Calculations on ZrS2 (space group P63mc) (-4.5% biaxial strain in the (0001) plane, other dimensions held) with HSE06+D3 yield a mean nearest-neighbour distance of 2.520 Å, a minimum first-shell coordination distance d$_{min}$ of S of 2.520 Å and a distance from sulfur to the furthest atom in its first coordination sphere of 2.521 Å. With WC, we obtain for hexagonal CoVGe (space group P6$_3$/mmc) (-1.6% biaxial strain parallel to (0001)) (remark: doubtful: the average over energy may be far from the value at the Fermi level itself, and can even change the other way) a DOS near E$_F$ (about ±0.2 eV) of 1.058 states/eV per atom. Calculations on Nb7Pt (space group I4/mmm) (on the lattice of V7Pt) with DFT (PBEsol) yield a DOS near E$_F$ (about ±0.2 eV) of 0.650 states/eV per atom. With LDA+SOC, we obtain for beta-HgS (space group F-43m) (+2% biaxial strain parallel to (001)) a lowest zone-center optical phonon frequency (negative if imaginary) of 166.2 cm⁻¹.